Ta_Zn-doped Zn2SnO4 (P4122) at 6.25% site fraction, 1.5×10²¹ Ta/cm³, periodic array of neutral dopants, site beside 6 O, at the undoped r2SCAN lattice, site symmetry 1, no spin-orbit coupling / HSE06 on r²SCAN geometries (remark: not checked against measurements) / calculated centroid of the second-lowest minority-spin impurity band in the band gap, measured from the valence band maximum 2.47 eV / calculated bottom of the second-lowest minority-spin impurity band in the gap above the valence band edge 2.13 eV / calculated E_top − E_VBM of the second-lowest minority-spin impurity band in the gap 2.56 eV / filling of the second-lowest minority-spin impurity band in the gap 100 % / Ta weight of the second-lowest minority-spin in-gap impurity band 6 % / share of the second-lowest minority-spin intragap impurity band carried by the host atoms adjacent to the Ta dopant 28 %